HSE06 hybrid DFT gives C interstitial near SiO$_{2}$ on polar-face 4H-SiC (6.1 Å into the 4H-SiC from interface 2, the C face, (000-1), of 4H-SiC against SiO2, bonded to 1 C + 2 Si at charge +2, bonded to 4 Si at charge -2) (remark: one site in one model; a lower state of another sort isn't counted; this method missed its lab check) a (+2/+1) charge transition level above the VBM of 4H-SiC of 0.81 eV, an E$_{CBM}$ − ε(+2/+1) in 4H-SiC of 2.32 eV, a thermodynamic charge-state transition energy (+2/+1) measured from the valence band top of amorphous SiO$_{2}$ of 3.26 eV and a CTL (+2/+1) depth below the a-SiO$_{2}$ CBM of 4.21 eV.